Computed values

- ZnCdTeSe (space group P4/mmm, tetragonal): r2SCAN density of states N(E) averaged over approximately EF ± 0.2 eV 0.351 states/eV per atom, mean carrier speed at the Fermi energy 4.449 10⁵ m/s